DFT results

Task: estimate the PBE0-D3(BJ) result for the gas-phase reaction AlMe2(OH) → AlMe(OH) + Me.
Answer: Al-C distance to the leaving ligand in the reactant 1.953 Å, total Wiberg-Mayer bond order to the leaving ligand 0.80, relaxed force constant of the bond that breaks 229 N/m, Bader charge on the leaving ligand in the reactant -0.76 e and electronic dissociation energy to unrelaxed fragments 383 kJ/mol

Task: estimate the PBE0-D3(BJ) result for the gas-phase reaction AlMe3(C2H4) → AlMe3 + C2H4 (remark: a ligand is only loosely held).
Answer: Al-C distance to the leaving ligand in the reactant 2.636 Å, total Wiberg-Mayer bond order to the leaving ligand 0.24, Bader charge on the leaving ligand in the reactant 0.01 e and electronic dissociation energy to unrelaxed fragments 51 kJ/mol

Q: What does PBE0-D3(BJ) give for the gas-phase reaction AlH2(vinyl) → AlH2 + vinyl?
A: The Al-C distance to the leaving ligand in the reactant is 1.937 Å, the total Wiberg-Mayer bond order to the leaving ligand is 0.86, the relaxed force constant of the bond that breaks is 251 N/m, the Bader charge on the leaving ligand in the reactant is -0.76 e and the electronic dissociation energy to unrelaxed fragments is 404 kJ/mol.

Task: estimate the PBE0-D3(BJ) result for the gas-phase reaction AlMe2(dmp) → AlMe2 + dmp (dmp: 3-dimethylaminopropyl).
Answer: Al-C distance to the leaving ligand in the reactant 2.002 Å, Al-N distance to the leaving ligand in the reactant 2.091 Å, total Wiberg-Mayer bond order to the leaving ligand 1.12, Bader charge on the leaving ligand in the reactant -0.77 e and electronic dissociation energy to unrelaxed fragments 481 kJ/mol

Q: What does PBE0-D3(BJ) give for the gas-phase reaction AlMeCl2 → AlCl2 + Me?
A: The Al-C distance to the leaving ligand in the reactant is 1.927 Å, the total Wiberg-Mayer bond order to the leaving ligand is 0.84, the relaxed force constant of the bond that breaks is 249 N/m, the Bader charge on the leaving ligand in the reactant is -0.70 e and the electronic dissociation energy to unrelaxed fragments is 384 kJ/mol.

Task: estimate the PBE0-D3(BJ) result for the gas-phase reaction AlH3(CO) → AlH3 + CO.
Answer: Al-C distance to the leaving ligand in the reactant 2.149 Å, total Wiberg-Mayer bond order to the leaving ligand 0.57, relaxed force constant of the bond that breaks 66 N/m, Bader charge on the leaving ligand in the reactant -0.08 e and electronic dissociation energy to unrelaxed fragments 65 kJ/mol

Q: What does PBE0-D3(BJ) give for the gas-phase reaction AlMe2Br → AlMeBr + Me?
A: The Al-C distance to the leaving ligand in the reactant is 1.942 Å, the total Wiberg-Mayer bond order to the leaving ligand is 0.83, the relaxed force constant of the bond that breaks is 237 N/m, the Bader charge on the leaving ligand in the reactant is -0.73 e and the electronic dissociation energy to unrelaxed fragments is 380 kJ/mol.

Q: What does PBE0-D3(BJ) give for the gas-phase reaction AlCl3(CO) → AlCl3 + CO?
A: The Al-C distance to the leaving ligand in the reactant is 2.172 Å, the total Wiberg-Mayer bond order to the leaving ligand is 0.45, the relaxed force constant of the bond that breaks is 65 N/m, the Bader charge on the leaving ligand in the reactant is -0.02 e and the electronic dissociation energy to unrelaxed fragments is 73 kJ/mol.